First-principles data

Task: estimate the r2SCAN+rVV10 result for the etch step (*O)2SiF2 + HF(g) → (*O)SiF3 + *OH (HF breaking the Si-O back bond, with a neighbouring group of the surface as the proton's relay) on OH-terminated α-quartz SiO2(0001) (9.7 geminal silanols/nm²) (in-plane supercell area: 1.44 nm2).
Answer: change in zero-point energy on adsorption, before reaction 0.09 eV and zero-point correction to ΔEr, infinitely separated reactants to product 0.10 eV

Q: What does r2SCAN+rVV10 give for the reaction NH3(g) + Cl* → NH2* + HCl(g) (exchange with a surface group; the molecule's H atom bonds to the surface group's Cl atom, and the rest of the molecule stays on the surface) at a surface Al atom on (0001) surface of AlN, hydrogen-terminated away from the reaction site (H adatoms at 0.75 per surface atom, one of them on an adjacent Al, 1.00 nm² cell)?
A: The zero-point vibrational contribution to ΔE_ads in the pre-reaction state is 0.14 eV and the ZPE correction to the reaction energy, separated reactants → separated products is -0.04 eV.